Calculated properties

r2SCAN+rVV10 predicts that a freestanding Hf$_{0.5}$Zr$_{0.5}$O$_2$ membrane with (-111) faces and 5 cation layers, derived from the monoclinic P21/c polymorph (Hf and Zr in alternate planes, with 2 H2O taken up on each face per 44 Å² cell) (remark: this method missed its lab check) has a surface formation energy (mean of both faces, relative to the crystal and free H2O at 0 K) of 0.34 J m-2 and an adsorption energy per H$_2$O relative to the bare film (negative if favorable) of -1.499 eV.
r²SCAN predicts that interstitial H in amorphous InGaZnO$_4$ (cooling rate of 3 × 10¹² K/s) (mean over O sites bonded to 2 Ga + 1 Zn) (remark: a learned potential made the glass; not checked against measurements) has a relative energy with respect to the average oxygen site, charge +1 of 0.04 eV.
RPBE on rescaled PBEsol geometries gives a free-standing 0.42 nm diameter [111] nanowire of CoAl (space group Pm-3m) (6 atoms per repeat, as Al3Co3) a density of states at the Fermi level of 0.900 states/(eV atom).
r2SCAN on r2SCAN+rVV10 geometries predicts that a Zr atom (bonded to 4 I, and to 3 O of the surface) of intact adsorbed ZrI4 on hydroxylated α-Al2O3(0001), with 15.3 bridging OH per nm² (coverage 0.73 per nm²) has a net Bader charge of the zirconium atom in the ground state of 2.27 e, a final-state partial charge on Zr from Bader analysis, including the charge of the core hole of 2.04 e and a Bader electrons gained by the adsorbate upon core-hole creation (overestimates the charge transfer) of 0.31.
r2SCAN+rVV10 predicts that polar orthorhombic (Pca21) ZrO$_2$ with Ba on 3.12% of the cation sites and Ta on 6.25% of the cation sites (stress-free, one quasi-random Zr29Ta2BaO64 cell, single domain, axis 1 the long one and 3 along the polarization as counted from fluorite) (remark: not checked against measurements) has a d$_{33}$ of -3.0 pm/V, a d$_{31}$ of -3.7 pm/V, a d$_{32}$ of -2.9 pm/V, a d$_{15}$ of -2.8 pm/V, a d$_{24}$ of 9.9 pm/V and an effective thin-film piezoelectric constant d33,f, clamped in plane, along c of -5.16 pm/V.
r2SCAN on r2SCAN+rVV10 geometries gives a surface Cu atom (bonded to 9 Cu, and to Cl and Mo of the adsorbate; 0.1 Å above the adsorbate-free surface's top heavy atom; one of 2 alike) beside intact adsorbed MoCl5 on pristine copper (111) substrate (coverage 1.14 per nm²) (remark: may include a change of magnetic state) a final-state partial charge on Cu from Bader analysis, including the charge of the core hole of 0.62 e.
ωB97M-V//ωB97X-D3(BJ) predicts that gaseous ZnEtI (name: ethyliodozinc) (remark: not checked against measurements) has an adiabatic ionization energy (AIE) of 9.12 eV and an adiabatic electron affinity (AEA) of 0.43 eV.
r²SCAN predicts that amorphous gallium zinc oxide (Ga:Zn = 1:2 in atomic ratio) with interstitial hydrogen (charge -1, as a hydroxyl whose O is bonded to Zn at 2.00 Å, Zn at 2.03 Å, with the next O 2.06 Å from H) (remark: a learned potential made the glass; this method's wavenumbers just missed their lab check) has a calculated harmonic O-H stretch frequency of 3574 cm-1, an O-H bond length of 0.974 angstrom and a Bader charge of H of 0.59 e.
ωB97M-V//ωB97X-D3(BJ) predicts that the gas-phase dissociative electron attachment e⁻ + BMeCl2 → BCl2⁻ + CH3 (remark: not checked against measurements) has a thermochemical threshold at 0 K of 3.19 eV.
LAK on r2SCAN geometries gives an O atom (bonded to 2 Ga and 2 Zn; 2.72 Å from the defect) at an O vacancy holding one H (charge +1; as H on metal; the missing O was bonded to 3 Ga; nearest metals Ga at 1.7 Å, Ga at 2.0 Å, Ga at 2.7 Å, Zn at 3.2 Å and Zn at 3.2 Å) in amorphous Ga-Zn-O with Ga:Zn = 1:1 (remark: such values missed their lab check; a learned potential made the glass) a ¹⁷O NMR quadrupolar coupling parameter C_Q of 1.94 MHz.
rev-vdW-DF2 predicts that loss of one F atom from adsorbed SiF$_2$CH$_3$ to the surface, forming SiFCH$_3$* and F*, on Si-terminated WSi$_2$(112) in the tetragonal phase (remark: not checked against measurements) has a reaction energy with each species adsorbed separately of -0.19 eV.
rev-vdW-DF2//r2SCAN+rVV10 predicts that the reaction HfCp(NMe2)3 → Hf(C5H5)(NMe2)2* + NMe2* (HfCp(NMe2)3 = (cyclopentadienyl)tris(dimethylamido)hafnium) at a full inhibitor layer of 1,2,4-triazole (bound by triazole → C2H3N3*; 3.8 per nm²) on bare Ru(0001) (1.57 nm² cell) (remark: not checked against measurements; a structure isn't fully relaxed; from a constrained structure, not a true saddle; the inhibitors move aside, over an unknown barrier) has a saddle-point energy relative to the isolated reactants of 2.15 eV, an activation barrier from the adsorbed state of 2.91 eV and a ΔE‡ shift of the TS level by the inhibitor (inhibited − uninhibited, best site on each) of 3.92 eV.
r2SCAN + T-matrix and Boltzmann transport predicts that a Sn atom occupying a Ga lattice site in beta-Ga$_2$O$_3$ (octahedral Ga site, charge +1, no free-carrier scattering, 1e20 defects/cm³, averaged over directions) (remark: this method missed its lab check on dopants that give free carriers) has a lattice thermal conductivity at 300 K with defect scattering from the mass difference only of 17.9 W/(m K).
r2SCAN with HSE06 band edges predicts that a F interstitial defect in macedonite (PbTiO$_3$) (in the growth that favours it most, with chemical potentials relative to the elements of -3.05 eV for F) (remark: a lower state may be missing; not checked against measurements) has a formation energy in the +3 charge state with the Fermi level at the valence band maximum of 1.79 eV, a formation energy in the -1 charge state with the Fermi level at the valence band maximum of 3.47 eV and a defect formation enthalpy with the Fermi energy at midgap of 1.94 eV.
PBEsol on rescaled r2SCAN geometries gives a free-standing 1.49 nm diameter [111] nanowire of NiAl (space group Pm-3m) (74 atoms per repeat, as Al37Ni37, 300 K, current along the wire) (remark: not checked against measurements) a ballistic conductance G$_b$ of 20.6 G₀, a ballistic Landauer conductance per cross-sectional area G/A of 0.913 ×10¹⁵ S/m², a ratio of ballistic conductance per cross-sectional area to that of the bulk of 0.842 and a conductivity relative to bulk at the same constant relaxation time of 0.583.
r2SCAN+rVV10 gives the reaction Zr-O + H2O → Zr-OH + H-O of one molecule with one Zr-O bond in amorphous phase of Zr$_2$Al$_2$O$_7$ (at one 2.38 Å bond picked as typical, with the attacked Zr bonded to 7 O, and the leaving O to 1 Al and 3 Zr at angles of 87°, 90° and 129° to the bond) (remark: this method missed its lab check on reaction energies; a learned potential made the glass; other bonds change too; the search is unsure in glasses with a metal; the molecule splits at another bond first; the attacked bond doesn't fully break) a product-state energy with the free molecule plus empty glass as the zero of energy (negative = more stable) of 1.32 eV.